Simulation summary

r2SCAN meta-GGA predicts that Ru₂Mg₃Y₂ in C2/m, No. 12 has an average Bader charge of Y of 1.51 e, an average Bader charge of Mg of 1.13 e and an average Bader charge of Ru of -3.21 e. r2SCAN meta-GGA predicts that TaTi₂Ge₆ in C222, No. 21 has a small-sphere absorption in water over the 400–700 nm range of 9.4 μm²/μm³ and a small-sphere absorption in water over the 700–1350 nm range of 4.0 μm²/μm³.